Calculated properties

r²SCAN run on Fe12CN2 [P312], (11-21) surface finished: surface energy γ = 2.03 J/m^2
r²SCAN run on Sc4Ir3Sn intermetallic [P4/mmm] finished: net magnetization = 0.00 μB/atom